Crystal	Case	Method	Remark	ΔE_uptake of the ligand [eV]
α-AlF3(01-12) at its fivefold-coordinated site	reaction Al(NH2)* + F* + NH3(g) → Al(NH2)2* + HF(g) at a top Al atom (originally bonded to 5 F), surface unit cell of 1.92 nm²	r2SCAN+rVV10	not checked against measurements	0.99
fluorinated α-Al2O3(0001) with 15.3×10¹⁴ F/cm²	reaction Al* + F* + SiBr4(g) → AlBr* + SiFBr3(g) at a top Al atom (originally bonded to 3 O and 3 F), surface unit cell of 1.37 nm²	RPBE//r2SCAN+rVV10	not checked against measurements	1.16